dissociative ionization of gas-phase FeH(CO)3 by electron impact to give Fe(CO)3⁺ + H + 2e⁻ | CCSD(T)//ωB97X-D3(BJ) (remark: not checked against measurements; some of this molecule's thresholds have a large triples correction) | E_th (thermochemical, 0 K) 9.88 eV
hydrogen-terminated 4H-SiC(0001) with one Si-H bond per top-layer Si atom, etch step (*C)2SiF2 + HF(g) + H2O(g) → (*C)SiF3 + *CH + H2O(g) (HF breaking the Si-C back bond, with H2O as the proton's relay; once the site has reacted with 1 HF), 0.98 nm² cell | rev-vdW-DF2//r2SCAN+rVV10 (remark: not checked against measurements; on the hexagonally stacked one of this polytype's two terraces) | E(separated products) − E(separated reactants) at the best site found -0.75 eV
β-Si3N4(0001) covered with NH2 (6.0 nm⁻²) and NH (6.0 nm⁻²), band of the Si-N stretch of NH2 bonded to Si (2 modes per cell) at the reacting site before the step N-H* + SiMe3Cl → N-SiMe2Cl* + CH4, 1.5 nm² cell | PBEsol (remark: not checked against measurements; rough, from few k-points) | I_IR per cell (in-plane, x + y) 250 km/mol
hydrogen interstitial in low-density a-InGaZnO4 with a density of 5.24 g cm⁻³, 168-atom sample no. 6 | HSE06 (relaxed in HSE06) + transition-state theory with r2SCAN prefactors (remark: a learned potential made the glass; the activation energy is too high, to judge by measurements) | common logarithm of the defect's diffusion coefficient in cm² s⁻¹, charge state +1, 100 °C -20.5
bare CoSi2(111), ending in a Si-Co-Si trilayer, ordered monolayer of the amine C6H7N (R-NH2 → RNH2*, R = phenyl) | rev-vdW-DF2 (remark: not checked against measurements; a small difference, which magnifies errors; at one density or more, not every molecule is bonded to the surface) | reaction energy ΔE_r per molecule inserted into the monolayer (from 3.28 to 4.10 molecules/nm², negative if downhill) -0.5 eV
a Si dangling bond (backed by three C) near the interface of Al2O3 on 4H-SiC(0001), 0.8 Å into the 4H-SiC from interface 1, the Si face, (0001), of 4H-SiC against Al2O3, total charge 0, reaction: Si• + NH3 → Si-NH2 + H | RPBE (remark: one path at one site in one model; an end point may not be fully relaxed; the path dips below its start; not checked against measurements) | energy of the reaction-path starting point relative to the neutral dangling bond and NH3 at infinite separation 1.25 eV
hydroxylated α-cristobalite SiO2(101) (single silanols, 4.9 OH/nm²), band of the Si-O stretch of OH bonded to Si (mixed with the bend of OH bonded to Si; motion of the slab's own bonds; the higher in wavenumber of 2 such; 6 modes per cell) at the reacting site before the step O-HfCl3* + Me2NNH2 → O-HfCl2(NHNMe2)* + HCl (earlier: HfCl4 binds at O-H and loses Cl as HCl), 1.6 nm² cell | PBEsol | average length of the stretching bonds 1.636 angstrom
a shorted capacitor of tetragonal (P42/nmc) Hf0.5Zr0.5O2 (100) between Ru(0001) electrodes, 8 cation planes thick, ordered alloy, clamped to the polar phase's lattice, pseudocubic indices, fourfold axis in the plane along the polar phase's long axis, hcp Ru strained to fit the film, abrupt single-domain model | PBEsol on r2SCAN+rVV10 geometries (remark: the same calculation in HSE06 missed its lab check; the electrode is strained by up to 5.9%) | mean electron SBH of the two contacts 1.59 eV | E_F − E_VBM (mean of both interfaces) 2.66 eV
amorphous In-Ga-Zn oxide (In:Ga:Zn = 2:1:2), O atom (bonded to 2 In, 1 Ga and 1 Zn; 3.84 Å from the defect) at an O vacancy (charge 0; the missing O was bonded to 2 In and 1 Zn; nearest metals In at 1.9 Å, Zn at 2.3 Å, Zn at 2.6 Å, In at 2.7 Å and Zn at 3.2 Å) | r²SCAN (remark: not checked against measurements; a learned potential made the glass; it may ionize in a larger cell; with the core hole its sign may differ) | O 1s BE shift (initial state only) vs. mean O BE of the defect-free film 0.30 eV | change in the atom's initial-state O 1s binding energy on introducing the defect -0.18 eV
the fourth transition state in the aqueous cleavage of the Si-N bond of Si(OSiH3)(NH2)2-NHSiH3 (a cluster model of silicon oxynitride) by water (helped by NH3), 3 further explicit waters, etchant at 1 mol/L, associative path; at this point: H transfer | B3LYP-D4/C-PCM | Si–N_LG distance (LG: leaving group) 1.912 angstrom | unsigned wavenumber of the imaginary mode 781 cm^-1
the reaction Ru(dmbd)(CO)3* → Ru(CH3C(CH2)C(CH2)CH2)(CO)3* + H* on Ru(10-15) precovered with 11.8 H per nm², 1.69 nm² cell, dmbd: 2,3-dimethylbutadiene | harmonic transition-state theory on RPBE//rev-vdW-DF2 (remark: an adsorbed state may be short-lived; it may split as it lands; may be too fast, as any rise to the separated fragments isn't counted; the reactant is unbound in this method, so this means little) | 200 °C forward rate constant, log10(k/s⁻¹) -6.2 | 300 °C forward rate constant, log10(k/s⁻¹) -3.1 | 400 °C forward rate constant, log10(k/s⁻¹) -0.8
fluorinated anatase TiO2(001) (F_term = 4.7 nm⁻²) after exchanging 0.8 O nm⁻² for 2 F each, reaction O(surface) + 2 HF(g) → 2 F(surface) + H2O(g), 1.28 nm² cell | HSE06//r2SCAN+rVV10 (remark: not checked against measurements; a rebuilt layer, which a real surface needn't reach) | integral reaction energy at this coverage, averaged from zero coverage -1.14 eV